Calculated properties

| Crystal | System | Functional | Remark | Result | measured |
|---|---|---|---|---|---|
| Pnma SrRuO3(010) on Pm-3m TbMg(100) | - | r2SCAN+rVV10 | - | ideal work of separation (W_sep) 6.37 J/m²; shortest interatomic distance across the interface 2.32 angstrom; Φ(SrRuO3) − Φ(TbMg) 1.76 eV | - |
| AlP0.5625As0.4375/GaP0.375As0.625 heterojunction on AlP0.5625As0.4375(001) | - | HSE06 + SOC | - | ΔEc (GaP0.375As0.625 relative to AlP0.5625As0.4375) 0.472 eV; ΔEv (AlP0.5625As0.4375 relative to GaP0.375As0.625) -0.698 eV; computed bandgap of AlP0.5625As0.4375 2.062 eV; computed bandgap of GaP0.375As0.625 1.836 eV | - |
| Cs2TeCl6 (110) (Fm-3m) on Ge3N4 (10-10) (P31c) | - | r2SCAN+rVV10 with HSE06 band edges | - | ΔEv (Cs2TeCl6 relative to Ge3N4) -0.77 eV; ΔEc (Cs2TeCl6 relative to Ge3N4) -1.41 eV | - |
| P-3m1 Sb2Te(0001) on Pnma MoO3(100) | - | r2SCAN+rVV10 | this method failed a lab check: work of separation | ideal work of separation (W_sep) 0.37 J/m² | - |
| Ca on N-terminated diamond(110) | - | r2SCAN meta-GGA | - | interfacial energy per unit area (γ_int) 3.39 J/m² | - |
| interface between Pb (111) and BaF2 (111) | - | r2SCAN+rVV10 | this method failed a lab check: a work of adhesion's change between two substrates | separation work 0.28 J/m²; work of adhesion Wad (at most 2γ_metal) 0.28 J/m²; wetting angle 113 deg | - |
| a-Sr0.8Al0.2O1.1/GaN heterojunction | - | dielectric-dependent PBE0 | a learned potential made the glass | computed energy gap of the insulator 4.971 eV | - |
| CuAlO2 (01-12) (R-3m) on Ag3PO4 (110) (P-43n) | - | r2SCAN+rVV10 with HSE06 band edges | - | ΔEv (CuAlO2 relative to Ag3PO4) 0.59 eV; ΔEc (CuAlO2 relative to Ag3PO4) 2.32 eV | - |
| O interstitial at the interface between the Ge layer and the underlying Si0.25Ge0.75(001) | areal density 1.59 × 10¹⁴ cm⁻² | HSE06 hybrid DFT | the alloy is an ordered stand-in | energy of an interstitial in Si0.25Ge0.75 away from the interface, relative to the main interface site -0.02 eV; ΔE (interface interstitial minus main interface site) 0.00 eV; energy of an interstitial in Ge away from the interface, relative to the main interface site 1.80 eV | - |
| CdTe (100) (F-43m) with a Ni3Se2 (10-11) (R32) overlayer | - | r2SCAN+rVV10 | this method failed a lab check: work of separation | ideal work of separation (W_sep) 0.46 J/m² | - |
| SrHfO3/LaScO3 heterojunction on SrHfO3(001) | - | a dielectric-dependent hybrid + SOC | this method failed a lab check: barrier for electrons | ΔEc (LaScO3 relative to SrHfO3) 0.173 eV | - |
| LaSi on a Si (001) substrate, with interfacial In | - | r2SCAN with HSE06 band edges | this method failed its lab check | n-SBH 0.23 eV; p-SBH 0.89 eV | - |
| HfS2 (0001) (P-3m1) on GeS (100) (Pnma) | - | r2SCAN+rVV10 with HSE06 band edges | - | ΔEv (HfS2 relative to GeS) -1.25 eV; ΔEc (HfS2 relative to GeS) -1.09 eV | - |
| AgGaTe2 (101) (I-42d) with a Cu2CdSnTe4 (101) (I-42m) overlayer | - | r2SCAN+rVV10 | - | ideal work of separation (W_sep) 1.06 J/m²; shortest interatomic distance across the interface 2.59 angstrom; interface dipole potential step ΔV 0.24 eV | - |
| F-43m GaSb(100) on P-4m2 CdZnTe2(001) [zincblende (100)], fit 4 | - | r2SCAN+rVV10 | not checked against measurements | ΔEv (GaSb relative to CdZnTe2) 0.43 eV; ΔEc (GaSb relative to CdZnTe2) -0.39 eV | - |
| AlP0.0625As0.9375/Ge heterojunction on Ge(110) | - | HSE06 + SOC | - | ΔEv (AlP0.0625As0.9375 relative to Ge) -1.293 eV; computed bandgap of AlP0.0625As0.9375 1.984 eV; computed bandgap of Ge 0.716 eV | - |
| CaF2/Si(111) heterojunction with P replacing an interfacial Si atom | areal density 1.95 × 10¹⁴ cm⁻² | r2SCAN meta-GGA | an idealized interface; this method failed its lab check | energy with respect to the main interfacial site when replacing Si in the silicon interior 0.33 eV; E(Si site, 6th atomic layer of Si) − E(main interface site) 0.32 eV; ΔE (substituting for Si in Si atomic layer 3, relative to the main interface site) 0.36 eV; energy at the substitutional site in the second Si atomic layer relative to the main interface site 0.43 eV; energy difference ΔE for Si-site substitution in the first Si atomic layer, measured from the main interface site 0.00 eV | - |
| I41/amd Mo2N(001) on P-3m1 Ge2As2Te5(0001) | - | r2SCAN+rVV10 | this method failed a lab check: work of separation | ideal work of separation (W_sep) 1.51 J/m² | - |
| W5Si3 on a GaAs (110) substrate | - | r2SCAN with HSE06 band edges | this method failed its lab check | n-SBH 0.72 eV; p-SBH 0.51 eV | WSi0.6 on GaAs: Schottky barrier for electrons = 0.7 eV (n-type, polycrystalline silicide contact) |
| Cr2AlC (0001) (P63/mmc) on CaF2 (111) (Fm-3m) | - | r2SCAN+rVV10 with HSE06 band edges | this method failed a lab check: a barrier's change between two metals on one substrate | n-SBH 2.79 eV; p-SBH 6.70 eV | - |
| P-4m2 AlInAs2(112) [zincblende (110)] on F-43m AlAs(110) | - | HSE06 hybrid DFT | not checked against measurements | ΔEv (AlInAs2 relative to AlAs) 0.40 eV; ΔEc (AlInAs2 relative to AlAs) -0.16 eV | - |
| β-Ga0.5Al1.5O3/β-AlGaO3 heterojunction on β-AlGaO3(−201) | - | a dielectric-dependent hybrid + SOC | - | ΔEc (β-AlGaO3 relative to β-Ga0.5Al1.5O3) -0.396 eV; computed bandgap of β-Ga0.5Al1.5O3 6.933 eV; computed bandgap of β-AlGaO3 6.335 eV | - |
| 1L-MoSeTe/1L-PtTeSe | - | r2SCAN+rVV10 with HSE06 band edges | - | ΔEc (MoSeTe relative to PtTeSe) 0.891 eV | - |
| Os(0001) on La2O3(0001) (A-type sesquioxide structure) | - | r2SCAN+rVV10 | - | interlayer distance at the interface 2.21 angstrom | - |